Calculated properties

- tetragonal BiIn2Au2Sb (P-4m2): SCAN+rVV10 density of states within about 0.4 eV of the Fermi level 0.316 states/eV per atom